When P_N in Hf₂ZrAgN [P2/m, No. 10] (substituted fraction x = 1/6) is calculated with DFT-HSE06, the electronic density of states near the Fermi level (within about 0.4 eV) is 0.372 states/eV per atom.

When V_Ge⁰ in Ca₂Zn₂SiGe [P-6m2, No. 187] (relative to the pure elements, supercell of 24 atoms) is calculated with r2SCAN+SOC, the defect formation enthalpy ΔHf is 2.53 eV.

We ran rev-vdW-DF2 on the (110) surface of ScTiIrNi [F-43m] (4.4 Å film) and found that its calculated Eg is 0.00 eV.

When a (1 0 0)-oriented surface of PbSn₄S₅ [I4, No. 79] (slab thickness = 18.3 Å) is calculated with DFT-HSE06, the IP is 4.72 eV.